Simulation summary

| Crystal | System | Functional | Remark | Core-level Mg 2p3/2 binding energy (from the vacuum level of the adsorbate-free surface, calibrated to one measured line) [eV] |
|---|---|---|---|---|
| MgO(100) (clean surface) | surface Mg atom (bonded to H and 5 O; level with the adsorbate-free surface's top heavy atom; one of 2 alike) beside intact adsorbed SiH3(NiPr2), surface concentration Γ = 0.71 nm⁻² | r2SCAN ΔSCF on r2SCAN+rVV10 geometries | its lab check passed, but had no case like this; its calibration, in a metal, may not carry over | 53.59 |